DFT results

r²SCAN+SOC run on GeSi2S6 (No. 15) finished: valence spin splitting = 0.00 meV, valence spin splitting coefficient α = 0.00 eV Å, conduction spin splitting = 0.00 meV, conduction spin splitting coefficient α = 0.00 eV Å
r²SCAN+SOC run on FrAs4O6I (No. 191) finished: valence spin splitting = 0.00 meV, valence spin splitting coefficient α = 0.00 eV Å, conduction spin splitting = 0.00 meV, conduction spin splitting coefficient α = 0.00 eV Å
r²SCAN+SOC run on cerussite (lead carbonate) finished: valence spin splitting = 0.00 meV, valence spin splitting coefficient α = 0.00 eV Å, conduction spin splitting = 0.00 meV, conduction spin splitting coefficient α = 0.00 eV Å
r²SCAN+SOC run on C6H15N3O7 (No. 15) finished: valence spin splitting = 0.00 meV, valence spin splitting coefficient α = 0.00 eV Å, conduction spin splitting = 0.00 meV, conduction spin splitting coefficient α = 0.00 eV Å
r²SCAN+SOC run on C12H15Cl2NO4 (P-1) finished: valence spin splitting = 0.00 meV, valence spin splitting coefficient α = 0.00 eV Å, conduction spin splitting = 0.00 meV, conduction spin splitting coefficient α = 0.00 eV Å
r²SCAN+SOC run on distrontium germanide (No. 225) finished: valence spin splitting = 0.00 meV, valence spin splitting coefficient α = 0.00 eV Å, conduction spin splitting = 0.00 meV, conduction spin splitting coefficient α = 0.00 eV Å
r²SCAN+SOC run on sodium barium silver oxide (NaBa2AgO4) (No. 123) finished: valence spin splitting = 0.00 meV, valence spin splitting coefficient α = 0.00 eV Å, conduction spin splitting = 0.00 meV, conduction spin splitting coefficient α = 0.00 eV Å
r²SCAN+SOC run on Rb6BrCl2F3 (C2/m) finished: valence spin splitting = 0.00 meV, valence spin splitting coefficient α = 0.00 eV Å, conduction spin splitting = 0.00 meV, conduction spin splitting coefficient α = 0.00 eV Å
r²SCAN+SOC run on barium tin oxide (Ba3Sn2O7) (No. 65) finished: valence spin splitting = 0.00 meV, valence spin splitting coefficient α = 0.00 eV Å, conduction spin splitting = 0.00 meV, conduction spin splitting coefficient α = 0.00 eV Å
r²SCAN+SOC run on K2MgB4N4H20 (I41/a) finished: valence spin splitting = 0.00 meV, valence spin splitting coefficient α = 0.00 eV Å, conduction spin splitting = 0.00 meV, conduction spin splitting coefficient α = 0.00 eV Å
r²SCAN+SOC run on strontium tantalum oxide (Sr5Ta4O15) (No. 165) finished: valence spin splitting = 0.00 meV, valence spin splitting coefficient α = 0.00 eV Å, conduction spin splitting = 0.00 meV, conduction spin splitting coefficient α = 0.00 eV Å
r²SCAN+SOC run on thallium lead uranium oxide (Tl4PbU3O12) (No. 229) finished: valence spin splitting = 0.00 meV, valence spin splitting coefficient α = 0.00 eV Å, conduction spin splitting = 0.00 meV, conduction spin splitting coefficient α = 0.00 eV Å
r²SCAN+SOC run on olivine-type CaYGaO4 finished: valence spin splitting = 0.00 meV, valence spin splitting coefficient α = 0.00 eV Å, conduction spin splitting = 0.00 meV, conduction spin splitting coefficient α = 0.00 eV Å
r²SCAN+SOC run on sodium lithium tantalum selenide (Na2LiTaSe4) (No. 111) finished: valence spin splitting = 0.00 meV, conduction spin splitting = 5 meV, conduction spin splitting coefficient α = 0.09 eV Å
r²SCAN+SOC run on C30H34 (No. 2) finished: valence spin splitting = 0.00 meV, valence spin splitting coefficient α = 0.00 eV Å, conduction spin splitting = 0.00 meV, conduction spin splitting coefficient α = 0.00 eV Å
r²SCAN+SOC run on cesium uranium selenide (Cs4USe5) (No. 79) finished: valence spin splitting = 1 meV, conduction spin splitting = 6 meV